Simulation summary

1. layered hexagonal AlN co-doped with 16.7 cat% Ca and 16.7 cat% Ti, held flat, Al32Ca8Ti8N48 SQS supercell, one configuration, coherent with wurtzite (0001) at -1% biaxial strain: r2SCAN (remark: not checked against measurements) unit-cell edge length a 3.222 Å, unit-cell parameter c 4.619 Å